Task: estimate the one-shot HSE06 on r2SCAN+rVV10 orbitals and geometries result for an isolated slab with 3 metal-atom layers built from bulk non-polar Pbcn HfO2 in the (101) orientation (indexed on a 4.9 × 5.7 × 5.2 Å cell, bare) (remark: not checked against measurements; the film left that phase as it relaxed, and what it became depends on the search; the k-mesh can miss a band edge).
Answer: average ionization potential of the two surfaces 7.83 eV, χ (mean of both faces) 2.17 eV and theoretical band-gap energy (counting any surface states) 5.67 eV

Q: What does r2SCAN+rVV10 give for a free-standing (011) slab of polar orthorhombic (Pca21) Hf0.5Zr0.5O2 with 8 cation layers (polar axis c, Hf and Zr in alternate planes, at -1.5% biaxial strain, bare, faces named by its polarization as cut) (remark: not checked against measurements; the film left that phase as it relaxed, and what it became depends on the search; the k-mesh can miss a band edge)?
A: The ionization energy at the positive polar face is 6.06 eV, the IP (P⁻ surface) is 6.06 eV, the Eea (positively polarised face) is 2.01 eV, the χ (P⁻ surface) is 2.01 eV and the theoretical band-gap energy (counting any surface states) is 4.05 eV.

Task: estimate the r2SCAN+rVV10 result for an M-phase (P21/c) ZrO2 (110) film with 8 layers of metal ions and vacuum on both sides (at +1.5% biaxial strain, bare) (remark: not checked against measurements; the k-mesh can miss a band edge).
Answer: average ionization potential of the two surfaces 6.12 eV, χ (mean of both faces) 1.91 eV and theoretical band-gap energy (counting any surface states) 4.21 eV

Q: What does one-shot HSE06 on r2SCAN+rVV10 orbitals and geometries give for a free-standing (110) film of 3 cation layers cut from zinc blende (F-43m) GaN (indexed on a 4.5 × 4.5 × 4.5 Å cell, bare) (remark: this method missed its lab check; the k-mesh can miss a band edge)?
A: The bulk-referenced ionization potential (average of the two surfaces) is 6.54 eV.

Q: What does r2SCAN+rVV10 give for a free-standing brookite TiO2 nanosheet with (100) faces and 6 cation layers (indexed on a 9.2 × 5.4 × 5.1 Å cell, with 4 H2O taken up on each face per 28 Å² cell) (remark: not checked against measurements; some molecules are loosely bound and turn easily; sensitive to the arrangement of H; the k-mesh can miss a band edge)?
A: The average ionization potential of the two surfaces is 6.71 eV, the χ (mean of both faces) is 4.00 eV and the theoretical band-gap energy (counting any surface states) is 2.71 eV.